Computed values

1. Pb2ZrTiO6 (space group Cm), (010) surface, ending in half a plane of O over Pb2ZrTiO2, from the bulk band edges: HSE CBM depth below vacuum 2.85 eV